Calculated properties

Calculations on the As(Te) defect in ordered Cd0.75Zn0.25Se0.75Te0.25 [R3m] (1 in 4) with WC (remark: doubtful: it includes the strain energy of another functional's geometry) yield a substitutional energy of 1.42 eV.
Calculations on the Nb(Mn) defect in intermetallic MnSn2 [I4/mcm] (1 in 8) with r2SCAN (remark: doubtful) yield a substitutional energy of -0.20 eV.
With MS0, we obtain for the In(Sn) defect (site 3 of 3) in ordered SnSSe0.75Te0.25 [Cm] (1 in 8) (remark: doubtful: it includes the strain energy of another functional's geometry) a substitutional energy of 0.28 eV.
Calculations on Ge substituting for Nb (site 1 of 2) in NbSe2 [P63/mmc] (1 in 12) with rVV10 yield a substitutional energy of 2.61 eV.
With rMS-RPBEl, we obtain for the Sc(Ti) defect in TiSn2S2Se4 [P-3m1] (1 in 4) (remark: doubtful: it includes the strain energy of another functional's geometry) a substitutional energy of -0.62 eV.
With r2SCAN, we obtain for the Lu(Ti) defect in rock-salt TiC (1 in 16) a substitutional energy of 2.12 eV.
With PBEsol, we obtain for the As(Bi) defect in tetragonal scheelite BiVO4 (1 in 4) a substitutional energy of 1.35 eV.
With r2SCAN+SOC, we obtain for the Mg(Ir) defect in A15 Nb3Ir (1 in 8) a substitutional energy of 3.08 eV.
With SevenNet-0 (machine-learned potential), we obtain for the Ni(P) defect (site 2 of 2) in alpha-CdP2 (1 in 16) a substitutional energy of 0.97 eV.
With r2SCAN, we obtain for the Re(Nb) defect in niobium aluminum carbide (Nb3Al2C) [P4_132] (1 in 12) a substitutional energy of 1.07 eV.
With HSE06, we obtain for the Nb(Ti) defect (site 1 of 3) in intermetallic Ti3TaAl8 [Amm2] (1 in 9) (remark: doubtful: it includes the strain energy of another functional's geometry) a substitutional energy of 0.15 eV.
Calculations on the Al(Ga) defect (site 6 of 8) in ordered GaP0.875As0.125 [P3m1] (1 in 24) with PET-OMAD-S (machine-learned potential) yield a substitutional energy of -0.29 eV.
Calculations on Zn substituting for Cu (4-fold site) in Ca2MgCu3As4 [P-4m2] (1 in 12) with r2SCAN+rVV10 (remark: doubtful: it includes the strain energy of another functional's geometry) yield a substitutional energy of 0.13 eV.
With HSE06, we obtain for the Nb(V) defect (site 2 of 2) in strontium tantalum vanadium oxide (SrTa2V2O11) [Cm] (1 in 4) (remark: doubtful: two programs disagree under PBEsol) a substitutional energy of -0.48 eV.
Calculations on the Ir(Pd) defect in palladium fluoride (PdF4) [I4_1md] (1 in 8) with PET-OMat-S (machine-learned potential) yield a substitutional energy of -1.34 eV.
With r2SCAN, we obtain for the Sb(V) defect in vanadium molybdenum nitride (VMoN2) [P-6m2] (1 in 9) a substitutional energy of 7.15 eV.